compound, space group, system, method, result
MgAg3Zn4(011) surface, "Immm, no. 71", "top layer half a plane of Zn, then Zn and Ag and, on the other side, top layer half a plane of Zn, then Ag", r2SCAN, average surface energy 1.06 J/m2; mean tensile surface stress τ (in-plane average) 0.9 N/m
β-brass (CuZn), Pm-3m, "Cu migration by the interstitial mechanism, path: the easiest", r2SCAN on a learned potential's paths, Em 0.13 eV
ZnB2O4(010) surface, "C2/c, no. 15", "top layer 2 O, then Zn and 2 B", r2SCAN, displacement of surface oxygen atoms away from the middle of the slab 0.05 Å
SnGeO4, "I41md, no. 109", hydrogen interstitial, DD-RSH-CAM, (+1/0) charge transition level above the VBM 4.35 eV; (+1/0) charge transition level below the CBM 0.01 eV
InGa3As4, P-43m, "(210) surface, ending in half a plane of Ga over As, Ga (out of InGa) and As, from the bulk band edges", HSE06, EA 4.0 eV
CaSrO (Ca content 49.2%), "Fm-3m, no. 225", statistically disordered mixed crystal, r2SCAN, E_f -3.1 eV per atom
BaB2Se4, "Cc, no. 9", "selenium self-interstitial, in the growth that favours it most", r2SCAN+rVV10 with HSE06 band edges, defect formation energy with EF halfway between the VBM and CBM 0.87 eV
Tb5Ru19P12, "P-62m, no. 189", "neutral phosphorus vacancy, site 3f at 0.81 0 0, P-rich", r2SCAN, formation energy of the unrelaxed defect 5.40 eV; ΔM_tot (excluding 4f moments) 0.0 μB